Calculated properties

Li2Ba7Sn2P12O40 (P-1); evGW0@r2SCAN; theoretical smallest direct gap 6.934 eV
orthorhombic ordered In$_{0.625}$Al$_{0.375}$P$_{0.125}$Sb$_{0.875}$ (Pmm2, orthorhombic), using the Ga$_{5}$Al$_{3}$PSb$_{7}$ cell parameters; HSE06; theoretical smallest direct gap 0.928 eV
monoclinic Li$_{2}$Na$_{2}$O$_{2}$S$_{2}$Zr (C2/m, monoclinic); HSE06; theoretical smallest direct gap 2.882 eV
trigonal ordered NaTaSe$_{1.5}$S$_{0.5}$ (P3m1, trigonal), (0001) plane strained biaxially by +2%; HSE06; theoretical smallest direct gap 1.269 eV; hole conductivity effective mass (directional harmonic mean) 0.598 m_e; E$_{strained}$ − E$_{unstrained}$ 8.406 meV per atom; average in-plane stress (tensile positive) 3.530 GPa
orthorhombic Cl$_{3}$Sc (Pmmn, orthorhombic); rev-vdW-DF2; theoretical smallest direct gap 2.869 eV
PbCdS2 (P3m1), at 2 GPa; HSE06@PBE; theoretical smallest direct gap 2.497 eV
wurtzite SeZn (P6$_{3}$mc, hexagonal); HSE06; theoretical smallest direct gap 2.475 eV; vs experiment: band gap = 2.83 eV (wurtzite, 300 K, direct)
CaTiF6 (Fm-3m), on the lattice of CaWF6; r2SCAN-L; theoretical smallest direct gap 4.694 eV
tetragonal AgBi$_{2}$CuO$_{2}$Se$_{2}$ (P$\bar{4}$m2, tetragonal); TASK; theoretical smallest direct gap 1.174 eV
rhombohedral GeS$_{6}$Sn$_{2}$ (R$\bar{3}$, rhombohedral), under 3 GPa pressure; HSE06; theoretical smallest direct gap 2.123 eV
Li2PbGeSe4 (I-42m); HSE06; theoretical smallest direct gap 2.629 eV; hole conductivity effective mass (directional harmonic mean) 0.552 m_e
monoclinic C$_{2}$H$_{8}$CdN$_{2}$O$_{4}$Te$_{2}$ (P2$_{1}$/c, monoclinic), under 8 GPa pressure; revM11; theoretical smallest direct gap 8.107 eV